compound  space group  case  functional  remark  result
hydroxylated m-HfO2(-111) slab with 2.3 singly coordinated and 2.3 bridge-bonded OH groups per nm² of surface  -  surface Hf atom (bonded to 5 O, and to C of the adsorbate; 1.8 Å below the adsorbate-free surface's top heavy atom) beside intact adsorbed CF2, adsorbed at a surface density of 0.76 × 10¹⁴ per cm²  PBEsol ΔSCF on r2SCAN+rVV10 geometries  its lab check passed, but had no case like this; its calibration, in a metal, may not carry over; at best metastable, as a reacted form is lower; a bond of the surface opens; less sure for a transition metal in a compound  Hf 4f7/2 binding energy (referenced to the vacuum level of the adsorbate-free surface, calibrated to one measured line) 20.94 eV
N3Ta4  No. 139  La incorporated on the Ta sublattice, rocksalt superstructure with ordered vacancies, minimum over the inequivalent sites  DFT (r2SCAN)  -  QTAIM atomic charge q(La) 1.30 e; local magnetic moment on La 0 Bohr magnetons; Ω_rel 11.8 Å3; nearest La–N separation 2.38 angstrom; nearest La–Ta separation 3.05 angstrom
α-cristobalite SiO2(101) with 4.9 NH2 per nm²  -  etch step (*O)SiF3 + HCl(g) → *OH + SiClF3(g) (HCl breaking the last Si-O back bond; once the site has reacted with 2 HF), 1.63 nm² cell  rev-vdW-DF2//r2SCAN+rVV10  r2SCAN+rVV10 missed its lab check on barriers; a higher saddle may lie on the way; the surface is metastable, as it has a lower form  relative TS energy (separated reactants = 0) 0.87 eV; reverse barrier height measured from the adsorbed product state 0.64 eV
amorphous In-Ga-Zn oxide (In:Ga:Zn = 2:1:3)  -  Zn atom (bonded to 5 O at 1.95 to 2.16 Å), defect-free, quenched sample 4  LAK on r2SCAN geometries  such values missed their lab check; a learned potential made the glass  ⁶⁷Zn quadrupole coupling constant (C_Q) 10.2 MHz
wurtzite AlN  P63mc  Zr on Al's site next to interstitial H, charge +1, spin 1/2, about Cs symmetry, nucleus: Al with 4 N at 1.88 to 1.90 Å, 3.92 Å from the atom with the most spin, mean of 2 alike  DD-PBE0 on HSE06 geometries  this charge is never the stable one  Voronoi spin population of the atom 0.013 electrons
Ru(0001) with hcp-site O at one-quarter-monolayer coverage in a (2×2) arrangement  -  band of the antisymmetric Ru-O stretch of O bonded to C and three Ru (one mode per cell) at the reacting site after the step MeOH → OMe* + H* (MeOH dissociates at a bond to H), supercell cross-section 1.0 nm²  rev-vdW-DF2  not checked against measurements; the product may have lower forms  IR band intensity per simulation cell (electric field along the surface normal) 0.2 km/mol
clean Cu(111) surface  -  Si atom (in SiH3; bonded to 3 H, and to 3 Cu of the surface) of the adsorbed product of the step SiH3(NiPr2) → SiH3* + NiPr2*, adsorbed at a surface density of 1.14 × 10¹⁴ per cm²  RPBE ΔSCF on r2SCAN+rVV10 geometries  its lab check passed, but had no case like this; the product may have lower forms  Si 2p3/2 binding energy (referenced to the Fermi level, calibrated to one measured line) 99.71 eV
atomic Si adsorbed on Si-terminated Mo3Si(110) precovered with 5.9 O per nm²  -  cell cross-section 1.35 nm^2  optB88-vdW//rev-vdW-DF2  the same calculation in rev-vdW-DF2 missed its lab check on clean surfaces  E_form using SiH4 gas and H2 gas as references -0.16 eV; shift in adsorption energy vs. the clean surface (positive if weaker) 0.22 eV
clean Ta(110) surface  -  surface Ta atom (bonded to H and 10 Ta; level with the adsorbate-free surface's top heavy atom; one of 3 alike) beside reacted GeH4 (split into GeH (on Ta) and 3 × H (on Ta)), adsorbed at a surface density of 0.81 × 10¹⁴ per cm²  PBEsol ΔSCF on r2SCAN+rVV10 geometries  its lab check passed, but had no case like this; other products may be lower  Ta 4f7/2 binding energy (referenced to the Fermi level, calibrated to one measured line) 21.86 eV; binding energy offset of the tantalum 4f7/2 photoemission peak from the substrate's own peak 0.29 eV
(111) CdF2  -  reaction Cd(Me2amd)* + F* → Cd vacancy + CdF(Me2amd)(g) (Me2amd = N,N'-dimethylacetamidinate) at a top Cd atom (originally bonded to 7 F), 1.50 nm^2 surface supercell  r2SCAN+rVV10  not checked against measurements; a state may be metastable  energy to desorb the etch product 4.48 eV
gas-phase silyl group transfer between RhCl(PF3)2 and SiHCl3 producing Rh(SiCl3)(PF3)2 and HCl  -  -  transition-state theory with Eckart tunneling on PW6B95-D3(BJ)//ωB97X-D3(BJ)  not checked against measurements; overstated, as the saddle lies below the reactants  common logarithm of the high-pressure limiting rate coefficient in cm³ molecule⁻¹ s⁻¹ at 100 °C -14.4; common logarithm of the high-pressure limiting rate coefficient in cm³ molecule⁻¹ s⁻¹ at 200 °C -14.6; common logarithm of the high-pressure limiting rate coefficient in cm³ molecule⁻¹ s⁻¹ at 300 °C -14.7; common logarithm of the high-pressure limiting rate coefficient in cm³ molecule⁻¹ s⁻¹ at 400 °C -14.7
hydroxylated α-Al2O3(0001), with 5.1 terminal OH and 5.1 bridging OH per nm²  -  reaction O-H* + AlCl3 → O-AlCl2* + HCl (first ligand exchange), slab area 1.37 nm² per cell  r2SCAN+rVV10  -  change in zero-point energy from isolated reactants to isolated products -0.09 eV
ordered ZnSe0.25S0.75  No. 215  Cl incorporated on the S sublattice, ordered compound, μi set to the pure elements  hybrid DFT (HSE06)  not checked against measurements  E_form (EF at midgap) 0.14 eV; stable charge state q at midgap EF 1 e; E_form at the VBM (q = +1) -1.38 eV; E_form at the VBM (q = -1) 4.54 eV
a shorted capacitor of polar (Pca21) ZrO2 (001) between Mo(110) electrodes  -  8 cation planes thick, bcc Mo strained to fit the film, abrupt single-domain model, polarization counted from cubic fluorite, with 1/2 O added for each outermost cation at its top interface, polarized away from the top interface  RPBE on r2SCAN+rVV10 geometries  not checked against measurements  electric field in the film perpendicular to the interfaces (positive in the polarisation direction) 1.1 MV/cm
F adatom layer on the (100) face of iridium  -  cell cross-section 1.19 nm^2  r2SCAN+rVV10//rev-vdW-DF2  a forced packing, past saturation  mean energy of formation per adsorbate from F2(g) at 23.5 per nm² -1.60 eV
transformation of Sn(OH)3(OSnF2(OH)) into SnF2(OH)(OOH) and Sn(OH)4 by reaction with H2O2 under aqueous conditions  -  in pure water, 1 M undissociated molecules, continuum solvation only  ωB97M-V/C-PCM//B3LYP-D4  checked against only a few measurements  G(products) − G(reactants) at 25 °C 17.9 kJ mol⁻¹